DFT results

TaN (P-6m2), Sn migration by the vacancy mechanism, on N's site, paired with a vacancy of N / r2SCAN (remark: not checked against measurements; a structure wasn't relaxed in its final electronic state; activation energies built on it missed their lab check) / migration barrier (within the (001) plane): 4.74 eV / upper bound on the migration barrier (in all three dimensions): 5.87 eV / top of the highest hop in which the guest moves (above the lowest guest-vacancy pair): 3.77 eV